1. bare amorphous InGaZnO4 substrate, F atom (in a molecule with no bond to the surface; bonded to C; one of 3 alike) of intact adsorbed CHF3, surface coverage 0.86 nm⁻²: r2SCAN ΔSCF on r2SCAN+rVV10 geometries (remark: its lab check passed, but had no case like this; one small patch, and a learned potential made the glass) F 1s binding energy (referenced to the vacuum level of the adsorbate-free surface, calibrated to one measured line) 694.21 eV
2. polar orthorhombic ZrO2 with Ti substituting for 6.25% of the cations, coherent with the (001) plane of the polar phase at -2% biaxial strain, in its own most stable orientation, one SQS supercell (Zr30Ti2O64): LDA (remark: not checked against measurements) pseudocubic lattice parameter, shortest axis 4.895 angstrom, intermediate axis length of the pseudocubic unit cell 5.097 angstrom, longest pseudocubic lattice parameter 5.217 angstrom
3. H-terminated Si(100)-(2×1) (one H per dimer atom), band of the antisymmetric deformation of CH3 bonded to Si (6 modes per cell) at the reacting site after the step Si-H* + SiMe3Cl → Si-SiMe3* + HCl, computational cell 1.2 nm² in area: rev-vdW-DF2 (remark: not checked against measurements; the product may have lower forms) absolute IR intensity A per cell (E-field perpendicular to the surface) 3.1 km/mol
4. H at the coincidence interface of Rh(111) with O-terminated α-quartz SiO2(0001), one solute atom per 0.81 nm², matched at 13:4 surface cells, rotated by 13.9°, SiO2 strained by -1.5% and -1.5%: RPBE (remark: not checked against measurements; an idealized interface, with no sites tried inside the SiO2) E_seg at the most stable segregation site, relative to an interstitial site in bulk Rh (negative if bound) -1.14 eV
5. elementary step BHCl2* + * → BCl2* + H* on Rh(111): r2SCAN+rVV10//rev-vdW-DF2 (remark: the same calculation in rev-vdW-DF2 missed its lab check; the slab's lower magnetic state isn't used) barrier height from the adsorbed reactant to the transition state 0.05 eV, transition-state energy referenced to the vapor-phase reactant -2.14 eV
6. MoSi2 in No. 139, unsupported 0.68-nm-thick nanosheet with (110) faces, made, slab of 3 atomic layers, ordered F adlayer (5.6 atoms/nm²) on the top surface: PBEsol on rescaled r2SCAN geometries (remark: this method missed its lab check on elements' work functions) average work function of the top and bottom surfaces 4.92 eV
7. wurtzite-structure AlN containing 6.25 at.% magnesium and 2.08 at.% tungsten relative to total cations, unstressed single-domain crystal, disorder represented by a single Al44Mg3WN48 quasirandom cell: LDA (remark: not checked against measurements) piezoelectric stress constant e33 1.85 C/m2, piezoelectric stress constant e31 -0.67 C/m2, piezoelectric stress constant e15 -0.34 C/m2, effective piezoelectric stress coefficient e31,f of a clamped film -1.33 C/m2
8. amorphous In-Ga-Zn oxide (In:Ga:Zn = 10:1:1), O atom (bonded to 3 In; 2.43 Å from the defect) at interstitial H (charge +1; as a hydroxyl; nearest metals In at 2.6 Å, In at 2.7 Å, In at 2.7 Å, Ga at 2.9 Å and In at 3.0 Å): LAK on r2SCAN geometries (remark: such values missed their lab check; a learned potential made the glass) nuclear quadrupole coupling constant C_Q of ¹⁷O 5.11 MHz
9. isolated neutral Cr–Ru atom pair, collision: head-on, energy: CM frame, electronic state: lowest found: scalar-relativistic Hartree-Fock (remark: not checked against measurements) distance of closest approach at 3000 eV 0.4135 angstrom
10. stack of α-In2Se3 (fourfold side down), α-In2Se3 (fourfold side down) and α-In2Se3 (fourfold side up) (bottom to top) in AbBcA BcCaB CbAaC stacking, stacking sequence read from the bottom up, capital letters denote anions: rev-vdW-DF2 (remark: not checked against measurements; rough, as the gap is nearly or fully closed) valence band maximum with respect to the top-surface vacuum level -5.207 eV, CBM vs. vacuum (top surface) -5.280 eV
11. non-crystalline In–Ga–Zn oxide with [In]:[Ga]:[Zn] = 2:3:1, Ga atom (bonded to 4 O at 1.79 to 1.90 Å), quenched structure 2, no defects: r2SCAN (remark: such values missed their lab check; a learned potential made the glass) ⁷¹Ga C_Q 22.1 MHz, EFG asymmetry parameter η 0.88
12. coincidence interface of Mo(110) with Al-terminated α-Al2O3(0001), near-coincidence 11:4 cell, rotated through 7.1°, Al2O3 layer under 2.4% and -3.9% in-plane strain: PBEsol (remark: not checked against measurements; an idealized interface; the partner is strained, as a thick film wouldn't be; its electronic or magnetic state is unsure) W_sep, cleavage plane in Mo behind its interfacial layer 6.22 J/m2
13. reaction MoSCl(g) + e⁻ → MoCl⁻(g) + S(g): ωB97M-V//ωB97X-D3(BJ) (remark: not checked against measurements; a ground state's spin is unsure) reaction threshold energy from thermochemistry at 0 K 3.13 eV
14. amorphous In2O3 (a-In2O3), O atom (of a hydroxyl; neighbours In at 2.22 Å (which has 4 O), In at 2.28 Å (5 O), In at 2.47 Å (6 O); H at 0.980 Å; 0.98 Å from the defect) at an O vacancy holding two H (charge +2; as one H on metal and a hydroxyl; the missing O was bonded to 4 In; nearest metals In at 2.0 Å, In at 2.1 Å, In at 2.7 Å, In at 2.8 Å and In at 3.8 Å): LAK on r2SCAN geometries (remark: such values missed their lab check; a learned potential made the glass) nuclear quadrupole coupling constant C_Q of ¹⁷O -5.49 MHz, EFG asymmetry parameter η 0.68
15. SiHI2* -> SiI2* + H* on δ-Ni2Si(100) with Ni termination, in the b < a < c setting: optB88-vdW//rev-vdW-DF2 (remark: the same calculation in rev-vdW-DF2 missed its lab check) barrier height from the adsorbed reactant to the transition state 0.37 eV
16. amorphous ternary oxide containing indium and zinc in a mole ratio of 1 to 1, O atom (neighbours Zn at 1.98 Å (which has 5 O), Zn at 2.05 Å (4 O), In at 2.08 Å (6 O), In at 2.11 Å (5 O)), pristine structure from quench run 2, 1 eV line broadening, absolute energy scale set by the measured peak of ZnO: LAK with a full core hole on r2SCAN geometries (remark: not checked against measurements; a learned potential made the glass) O K-edge XAS peak cross-section (1st of 3 peaks) 0.71 Mb, σ_abs at O K-edge peak 2 of 3 0.71 Mb, O K-edge absorption cross section at the 3rd of 3 peaks 1.07 Mb
17. MeNH2 adsorbed on bare W(110), non-dissociative adsorption, θ = 0.88 nm⁻²: r2SCAN+rVV10 minimum N-W distance between adsorbate N and surface W 2.27 angstrom, largest change in C-N bond length on adsorption 0.017 angstrom, largest change in N-H bond length on adsorption 0.006 angstrom, largest change in C-H bond length on adsorption -0.005 angstrom
18. amorphous In-Ga-Zn oxide (In:Ga:Zn = 3:2:1), O atom (bonded to 1 In, 1 Ga and 1 Zn; 3.28 Å from the defect) at interstitial H (charge -1; as H on metal; nearest metals In at 1.7 Å, In at 2.0 Å, Ga at 2.6 Å, Ga at 2.7 Å and Ga at 3.5 Å): LAK on r2SCAN geometries (remark: such values missed their lab check; a learned potential made the glass; usually not the lowest form at this charge) nuclear quadrupole coupling constant C_Q of ¹⁷O 3.80 MHz
19. the reaction CH3F* → CH3* + F* on Ru/Si-terminated CsCl-type RuSi(110): optB88-vdW//rev-vdW-DF2 (remark: the same calculation in rev-vdW-DF2 missed its lab check) barrier height from the adsorbed reactant to the transition state 0.93 eV, transition-state energy referenced to the vapor-phase reactant 0.67 eV
20. O-covered Ir(111) (0.25 ML, fcc sites, 2×2), surface Ir atom (bonded to 9 Ir, and to Cl of the adsorbate; 1.2 Å below the adsorbate-free surface's top heavy atom; one of 2 alike) beside intact adsorbed SiHCl3, surface coverage 0.98 nm⁻²: r2SCAN on r2SCAN+rVV10 geometries (remark: partly dissociated, with a bond stretched by over 18%; at best metastable, as a reacted form is lower) Ir Bader charge (ground state) 0.09 e, Bader atomic charge q(Ir) in the core-hole final state, hole charge counted -0.07 e
21. the aqueous cleavage of the Si-N bond of Si(CH3)3-NHSiH3 (a cluster model of SiCN) by H3PO4, 3 further explicit waters, etchant at 1 mol/L, direct path with no adduct: LC-ωPBE-D3(BJ)/SMD//B3LYP-D4 (remark: this method missed its lab check) free energy of the pre-reaction complex with respect to the isolated reactants at 25 °C 5.5 kJ/mol, ΔG‡ relative to separated reactants (Si-O forming, Si-N breaking, 25 °C) 46.9 kJ/mol, ΔGPC relative to isolated reactants (T = 25 °C) -44.2 kJ/mol
22. dissociation of adsorbed SiBrI into SiBr* and I* on Si-terminated t-WSi2(112) (tetragonal): rev-vdW-DF2 (remark: this method missed its lab check; the saddle is mainly another motion than the bond's breaking) barrier height from the adsorbed reactant to the transition state 0.05 eV
23. Ge(100)-(2×1), with one Cl on each dimer atom, etch step (*Ge)2GeCl2 + Cl(g) → (*Ge)GeCl3 + *Ge• (Cl• breaking the Ge-Ge back bond; once the site has reacted with 1 Cl2), 1.28 nm² cell: RPBE//r2SCAN+rVV10 (remark: not checked against measurements; includes the strain of a crowded layer; without the halogen atom's spin-orbit coupling) ΔE_ads before reaction (negative if bound) -0.13 eV
24. RuAl in No. 221, vacancy-mediated Pt diffusion, replacing ruthenium, with a ruthenium-site vacancy as its partner: RPBE on r2SCAN geometries (remark: not checked against measurements) impurity–vacancy binding energy (positive if attractive) 0.12 eV
25. AlMe2Cl adsorbed on bare In0.5Ga0.5As(110), coverage 0.69 per nm², intact: rev-vdW-DF2//r2SCAN+rVV10 (remark: the same calculation in r2SCAN+rVV10 missed its lab check; the alloy is an ordered stand-in) adsorption energy relative to ½ [AlMe2Cl]2 -0.77 eV
26. half-reaction [Mn(OH)2(H2O)4]⁺(aq) + H⁺(aq) + e⁻ → [Mn(OH)(H2O)5]⁺(aq): ωB97M-V/SMD//B3LYP-D4 with 12 explicit outer waters (remark: the method's mean absolute error on like measurements is 0.19 V) standard electrode potential relative to the standard hydrogen electrode (SHE) 1.19 V
27. Si3Ge (P-4m2) with As on 4.17% of the Si sites (1.5×10²¹ cm⁻³), ordered alloy, periodic array of neutral dopants, site beside 2 Si and 2 Ge, at the undoped r2SCAN lattice, site symmetry mm2, no spin-orbit coupling: TASK on r2SCAN geometries (remark: not checked against measurements; another form is close in energy, and other methods may prefer it) energy of the conduction valley at 0.33 of the way from Γ to Z relative to the band edge (undoped host) 0.254 eV, change on doping in the energy of the conduction valley at 0.33 of the way from Γ to Z relative to the band edge -0.042 eV
28. the aqueous oxidation of the Ga-As bond of GaCl2(H2O)-AsH2 (a cluster model of GaAs) by Br2, 3 further explicit waters, etchant at 1 mol/L, multistep oxidation: LC-ωPBE-D3(BJ)/SMD//B3LYP-D4 (remark: this method missed its lab check; includes the metal's uptake of water; the metal may hold too few waters) ΔGPC relative to isolated reactants (T = 25 °C) -207.7 kJ/mol
29. non-crystalline In–Ga–Zn oxide with [In]:[Ga]:[Zn] = 5:1:6, Zn atom (bonded to 4 O; to 5 O without the defect; 2.26 Å from the defect) at interstitial H (charge +1; as a hydroxyl; nearest metals Zn at 2.3 Å, Zn at 2.5 Å, In at 2.5 Å, In at 2.7 Å and In at 2.9 Å): r2SCAN (remark: such values missed their lab check; a learned potential made the glass; the sign means little, as η is near 1) nuclear quadrupole coupling constant C_Q of ⁶⁷Zn -13.7 MHz, EFG asymmetry parameter η 0.93
30. gaseous BBr3(py), name: tribromo(pyridine)boron: ωB97X-D3(BJ) Hirshfeld atomic charge of B 0.04 e, minimum Hirshfeld charge on a single Br atom -0.16 e, most positive Br net atomic charge by Hirshfeld partitioning -0.14 e, Hirshfeld charge on the pyridine ligand 0.42 e
31. TS3 for In–Sb cleavage by HCl in the InSb cluster model In(OH)2(H2O)-SbH2 in aqueous solution, 3 further explicit waters, etchant at 1 mol/L, its parts already together, a path on which the metal first binds the new group; at this point: In-Sb breaks: B3LYP-D4/C-PCM (remark: the vibrations don't confirm a saddle) indium–antimony separation along the bond to the leaving group 3.422 angstrom, imag. freq. (abs. value) 28 cm-1
32. fluorinated monoclinic ZrO2(-111), with 18.0 F per nm², etch step *ZrF4 + HF(g) → *ZrF4-F + H (on 1 O) (HF splitting its H-F bond), at a site with one Zr that starts bonded to O at 1.97, O at 1.99, O at 2.24, F at 2.02, F at 2.07, F at 2.16 and F at 2.36 Å, 1.33 nm² cell: RPBE//r2SCAN+rVV10 (remark: not checked against measurements; the surface is metastable, as it has a lower form) activation barrier relative to the adsorbed reactants 1.29 eV, relative TS energy (separated reactants = 0) 1.28 eV